MACE-MPA-0+D3(BJ) (machine-learned potential) gives BCT-ZnO an energy relative to the wurtzite structure of 40.34 meV/atom.
PBEsol gives AlN [Pa-3] (remark: doubtful: it includes the strain energy of another functional's geometry) an energy relative to the wurtzite structure of 398.8 meV/atom.
r2SCAN gives 3C-GaP an energy relative to the wurtzite structure of -9.78 meV/atom.
GFN1-xTB (tight binding) predicts that BN [Fm-3m] has an energy relative to the wurtzite structure of 1788 meV/atom.
WC predicts that rock salt InN (remark: doubtful: it includes the strain energy of another functional's geometry) has an energy relative to the wurtzite structure of 166.8 meV/atom.
LDA gives zinc-blende CdS [F-43m] an energy relative to the wurtzite structure of 1.02 meV/atom.
PBEsol predicts that rock salt GaN (remark: doubtful: it includes the strain energy of another functional's geometry) has an energy relative to the wurtzite structure of 429.9 meV/atom.